DFT results

At the DFT-r2SCAN level, ScTiNi4 (space group F-43m) shows a ρ_calc of 7.079 g/cm³, an average nearest-neighbor distance of 2.520 angstrom, an a of 6.749 angstrom and a mean Ti-site bond distance (CN = 16) of 2.829 angstrom.